First-principles data

compound, symmetry, functional, Hill-averaged shear modulus GH [GPa], VRH Young's modulus [GPa], stiffness matrix element C11 [GPa], stiffness matrix element C12 [GPa], stiffness matrix element C13 [GPa], stiffness matrix element C33 [GPa]
Co-Cu-Al compound Co2Cu3Al5, P4/mmm, SevenNet-l3i5 (machine-learned potential), 36.40, 100.4, 186.5, 122.9, 127.0, 140.7